Simulation summary

Formula	System	Functional	Remark	Result
amorphous indium gallium zinc oxide with an atomic ratio of In:Ga:Zn = 2:1:2	O atom (bonded to 2 In and 1 Zn at 2.06 to 2.12 Å), pristine, quenched model 1	LAK on r2SCAN geometries	such values missed their lab check; a learned potential made the glass	nuclear quadrupole coupling constant C_Q of ¹⁷O -2.73 MHz
O-vacancy defect near the interface of an amorphous Al$_{2}$O$_{3}$ film on amorphous InGa$_{3}$Zn$_{2}$O$_{8}$	6.7 Å into the amorphous InGa3Zn2O8 from interface 2, total charge +2, reaction: H in the O vacancy + H on a nearby anion → the vacancy + H2	HSE06 + transition-state theory with a kT/h prefactor	one path at one site in one model; not checked against measurements	log10 of the backward rate constant in s⁻¹, including ZPE correction, at 125 °C 10.7; log10 of the backward rate constant in s⁻¹, including ZPE correction, at 400 °C 11.9
zirconium atom replacing molybdenum in a free-standing 2H-MoSe$_{2}$ monolayer	-	rev-vdW-DF2	not checked against measurements	E$_{form}$ (neutral, hcp Zr and bcc Mo references) -0.49 eV
dehydrated amorphous SiO$_{2}$ with 1.4 free OH groups per nm² and strained, exposed Si atoms	reaction O-H* + Ru(tmm)(CO)3 → O-Ru(CO)3(tmm·H)* (Ru(tmm)(CO)3 = tricarbonyl(trimethylenemethane)ruthenium) at a full inhibitor layer of aniline (bound by aniline → C6H6N* + H*; 1.4 per nm²), 1.45 nm² surface unit cell	optB88-vdW//r2SCAN+rVV10	not checked against measurements; one patch of a glass that a learned potential made; the slab has a lower form	reaction energy with the products still adsorbed, referenced to the separated reactants -0.78 eV